Calculated properties

At the MACE-MPA-0+D3(BJ) (machine-learned potential) level, HgMgZnS$_{2}$Se (Pm) shows a transverse sound velocity v$_{t}$ of the polycrystalline aggregate of 1.718 km/s and a θ$_{D}$ from the mean sound velocity of 201.4 K.
At the r2SCAN meta-GGA level, TaAu (Pmmn) shows a transverse sound velocity v$_{t}$ of the polycrystalline aggregate of 2.090 km/s and a θ$_{D}$ from the mean sound velocity of 268.6 K.